Simulation summary

PbSnSe2 [R-3m] was studied in DFT-PBEsol, where its volume equals 27.4 Å³/atom.
PbSn2SSe2 [P-3m1] (-1.2% biaxial strain in the (11-20) plane) was studied in DFT-PBEsol, where its volume equals 25.5 Å³/atom.